Calculated properties

HSE predicts that a (1 0 0)-oriented surface of Ba2 Cr1 F1 O3 (P4/nmm) (7.9 Å slab) has a calculated energy band gap of 2.4 eV. PET-OMAD-S (machine-learned potential) predicts that a (3 1 1)-oriented surface of Cu1 Sn2 (Fm3̄m) (9.6 Å slab) has a surface energy per unit area of 0.7 J/m². GGA-PBEsol predicts that a (010) film of Hf2NiGeSi (about 8 Å thick (on the ordered crystal's own axes), with Pd for the outermost Ge) has an electron work function of 4.3 eV. PET-MAD-S 1.6 (machine-learned potential) gives a neutral La vacancy in CaLa2SnN (P4/mmm) (30-atom cell, from the pure elements) a ΔEf of 1.0 eV. r²SCAN gives a neutral Cu vacancy in Cu1 K1 S3 Th1 (Cmcm) (calculated in a cell of 36 atoms) an average outward breathing displacement of the defect's nearest neighbours of 0.192 angstrom and a largest host-atom relaxation distance of 0.223 angstrom. PET-MAD-S 1.6 (machine-learned potential) gives Li2 Na2 Nb1 Ta3 Te8 (Cm) a bulk modulus K of 50 GPa. HSE gives a neutral O vacancy (2-fold site) in C2 Mg1 O4 (P2₁/c) (pure-element reservoirs, 28-atom supercell) (remark: doubtful: it includes the strain energy of another functional's geometry) a ΔEf of 5.0 eV. optPBE-vdW predicts that Sb at the Bi position (8-fold site) in Bi2 Ca1 Cu1 (P4/nmm) (substitution level 1/16) (remark: doubtful: it includes the strain energy of another functional's geometry) has an energy of substitution of -0.1 eV. HSE predicts that La at the Y position (site 2 of 2) in As5 S1 Y6 (C2/m) (substitution level 1/18) (remark: doubtful: it includes the strain energy of another functional's geometry) has an energy of substitution of 0.2 eV. HISS predicts that a sheet of AsSBr (P21/m) (2 layers) has a calculated energy band gap of 2.3 eV. Measurements on bulk AsSBr (phase not stated) find an optical gap of 2.67 eV (absorption edge). HSE03 gives B2 CaPd a N(E) within ~0.4 eV of EF of 0.340 states/eV per atom. MACE-MPA-0 (machine-learned potential) predicts that Cd2 Pb1 Se3 (C2/c) has a lowest zone-center optical phonon frequency (negative if imaginary) of 20.77 cm⁻¹. r²SCAN gives a neutral Si vacancy (site 3 of 4) in Ge5 Si7 (P4̄m2) (supercell of 48 atoms, under germanium-rich conditions) a ΔEf of 3.4 eV. SG4 predicts that a (1 0 0)-oriented surface of Ag2 Au6 Zn3 (C2/m) (13.9 Å slab) (remark: doubtful: it includes the strain energy of another functional's geometry) has a surface energy per unit area of 1.3 J/m². SCAN+rVV10 predicts that Sb substituting for Nb in A15 Nb3Ge (Pm-3n) (1 in 24) has a N(E) within ~0.4 eV of EF of 0.787 states/eV per atom. r²SCAN gives La5 O12 Si2 (C2/m) a calculated energy band gap of 0.0 eV. r²SCAN gives Ga1 Pt12 Y3 (P4/mmm) a N(E) within ~0.4 eV of EF of 0.605 states/eV per atom. GGA-PBEsol predicts that a (112̄0)-oriented surface of Cu1 Mg6 Pd2 (P3̄m1) (9.1 Å slab) has an electron work function of 3.9 eV. BEEF-vdW gives vanadium at the Cr position (site 1 of 2) in C2 Cr3 (Cmcm) (substitution level 1/18) a N(E) within ~0.4 eV of EF of 0.787 states/eV per atom. r²SCAN gives Ni6In2SnSb (P-6m2) a lattice constant a of 4.152 angstrom and a cell parameter along the c axis of 10.30 angstrom. GGA-PBEsol predicts that a (0 1 0)-oriented surface of Au2 P1 Rb1 Se4 (I222) (4.0 Å slab) has an electron affinity χ of 3.3 eV. TPSSh predicts that Al2 As3 In4 P2 Sb1 (Pm) has a median energy of optical transitions of 4.471 eV. PBEsol+DMFT gives HgCoS2 (R-3m) a largest long-lived d-shell local moment in the paramagnetic state of 0.133 μB, a largest instantaneous d-shell magnetic moment of 1.349 μB and a m*/m_band of 1.165. HSE03 gives Ta at the Zr position in Mo3 N4 Zr3 (R32) (substitution level 1/12) a N(E) within ~0.4 eV of EF of 0.417 states/eV per atom.